DFT results

VBiSbO₆(110) surface in No. 15, VSb-terminated, with 4 O beneath, from the bulk band edges / r2SCAN+U / electron affinity χ: 4.5 eV
β-CaSiO₃(101̄) surface in No. 2, terminated by O (out of Ca₂O), with 2 Ca (out of Ca₂O) and O beneath, from the bulk band edges / hybrid DFT (HSE06) / electron affinity χ: 0.1 eV